Calculated properties

PBEsol gives ScBiS2 [C2/c] a bulk modulus of 66 GPa.

PBEsol predicts that Y6P3TeS2 [C2/m] has a bulk modulus of 88 GPa.

PBEsol predicts that SrLa2Se3 [P-3m1] has a bulk modulus of 64 GPa.

MACE-MPA-0 (machine-learned potential) gives Sr6Ir3ZnCd2 [Cm] a bulk modulus of 22 GPa.

PET-OMAD-S (machine-learned potential) predicts that Ga2Te5 [I4/m] has a bulk modulus of 22 GPa.

GAM gives Na2SiN2 [C2/m] a bulk modulus of 36 GPa.

PET-OMAD-S (machine-learned potential) gives ordered Hf0.25Zr0.75H2 [I4/mmm] a bulk modulus of 137 GPa.

LDA gives InAl2P2As [Cm] a bulk modulus of 79 GPa.

PBEsol gives ordered Ba1.5Sr0.5HfSe2S2 [P1] a bulk modulus of 31 GPa.

HISS predicts that Hf2Ni2AlSb [I-42d] has a bulk modulus of 146 GPa.

HSEsol gives MgCd3Te2S2 [Fmm2] a bulk modulus of 51 GPa.

rev-vdW-DF2 gives AgIrS2 [P-3m1] a bulk modulus of 105 GPa.